Calculated properties

Compound & Space group & System & Functional & Surface energy [J/m2] \\
\hline
CuZn$_2$AlSe$_4$(101) & No. 121 & - & r2SCAN & 0.51 \\
SbNS$_2$F$_6$(10$\bar{1}$) & No. 12 & - & r2SCAN+rVV10 & 0.20 \\
Ni$_5$Pt$_4$(301) & No. 139 & - & r2SCAN & 1.77 \\
TiTa$_5$C$_6$(10$\bar{1}$) & No. 12 & - & r2SCAN & 1.78 \\
thorium nitride chloride(001) & No. 129 & - & r2SCAN & 0.24 \\
Ca$_2$YNbO$_6$(10$\bar{1}$) & No. 14 & - & r2SCAN & 1.17 \\
B2 lead(II) selenide(100) & - & - & r2SCAN+rVV10 & 0.84 \\
C3O6N8 & P21212 & (001) surface & r2SCAN+rVV10 & 0.15 \\
Sc$_3$GaO$_6$(111) & No. 206 & - & r2SCAN & 1.04 \\
BiThTe(001) & No. 129 & - & r2SCAN+rVV10 & 0.59 \\
K$_2$MoF$_5$(110) & No. 15 & - & r2SCAN+U & 0.36 \\
Pd$_5$CuIn$_2$(201) & No. 55 & - & r2SCAN & 1.25 \\
Mg$_3$MnNi$_8$(11$\bar{2}$3) & No. 160 & - & r2SCAN & 1.95 \\
Sc2AlB6 & Pbam & (021) surface & r2SCAN & 2.62 \\
Sc$_3$Hf$_3$N$_5$(010) & No. 12 & - & r2SCAN & 1.57 \\
TlNbSe$_2$(0001) & No. 187 & - & r2SCAN & 0.19 \\
BaMg$_{10}$Ag$_2$(113) & No. 69 & - & r2SCAN & 0.75 \\
ordered ScMg$_{0.5}$Zn$_{1.5}$(01$\bar{1}$8) & No. 164 & - & r2SCAN & 1.42 \\
Pa2Pt & Fmmm & (113) surface & r2SCAN & 1.58 \\
AgTe$_2$(201) & No. 205 & - & r2SCAN & 0.26 \\
Ta$_{12}$MoO$_{33}$(110) & No. 5 & - & r2SCAN+rVV10 & 1.22 \\
LuCuAsO(201) & No. 129 & - & r2SCAN & 1.02 \\
Mg$_{13}$Ir$_3$(32$\bar{5}$1) & No. 167 & - & r2SCAN & 1.07 \\
GaRuO$_4$(11$\bar{1}$) & No. 14 & - & r2SCAN & 1.01 \\
Tc$_4$Al$_{11}$(012) & No. 2 & - & r2SCAN & 1.97 \\
KScS$_2$(10$\bar{1}$1) & No. 166 & - & r2SCAN+rVV10 & 0.68 \\
InSiS$_3$(20$\bar{1}$) & No. 1 & - & r2SCAN+rVV10 & 0.54 \\
CaCu$_2$Al$_3$(11$\bar{2}$1) & No. 191 & - & r2SCAN & 1.29 \\
PbPdF$_4$(001) & No. 140 & - & r2SCAN & 0.36 \\
Sr$_2$GaNbO$_6$(103) & No. 87 & - & r2SCAN & 1.31 \\
Mg3SbN & Pm-3m & (210) surface & r2SCAN+rVV10 & 1.28 \\
K4GaAl2Si3O12Br & Cc & (100) surface & r2SCAN & 0.89 \\